Task: estimate the HSE03 result for GeSnSSe (No. 166).
Answer: calculated band gap 0.00 eV